Calculated properties

baddeleyite-type TiO2 (P21/c), -0.8% biaxial strain in the (001) plane / DFT (PBEsol) / electron effective mass: 1.79 electron masses; vs observed: unstrained TiO2 (anatase, I41/amd): electron mass = 1 m_e (approximate)
Sc5InN6 (C2/m) / DFT (LDA) (remark: doubtful: the k-points may have missed a band edge, or a crossing of bands) / electron effective mass: 0.34 electron masses
Al2GaPAs2 (Cm), (001) plane strained biaxially by -0.75% / AM05 / electron effective mass: 0.33 electron masses
Cs6OCl4 (R-3c), on the lattice of Cs6OBr4 / DFT (LDA) / electron effective mass: 0.37 electron masses
ZnPbS2 (R3m) / DFT (PBE) / electron effective mass: 0.53 electron masses
Ga3InN4 (P3m1), -3% [0001] uniaxial strain, lateral dimensions fixed / mBJ / electron effective mass: 0.23 electron masses
NbTaLu2O8 (Immm), +2.4% [001] uniaxial strain, lateral dimensions fixed / DFT (r2SCAN) (remark: doubtful) / electron effective mass: 1.11 electron masses
CsH2SbO4 (P2_1), (001) plane strained biaxially by -1.5% / mBJ / electron effective mass: 1.02 electron masses
Sc3GaO6 (R3), +3% biaxial strain in the (11-20) plane / vdW-DF / electron effective mass: 1.75 electron masses
BaSrZrGeO6 (F-43m) / DFT (r2SCAN) / electron effective mass: 1.01 electron masses
Mo3WS8 (Cmcm) / rev-vdW-DF2 / electron effective mass: 0.69 electron masses
Mg3GeO4 (Cm) / DFT (LDA) / electron effective mass: 0.40 electron masses